Compound	Space group	Method	Main component Vzz of the EFG tensor at Te [×10²¹ V/m²]	Electric field gradient asymmetry η at the tellurium nucleus
In3Te	P4/mmm	r2SCAN+rVV10	8.13	0.00